LiCu7P8N16 (I-4) | B3LYP | volume: 9.8 Å³/atom
Ti3GaC (Pm-3m) | r²SCAN | volume: 14.2 Å³/atom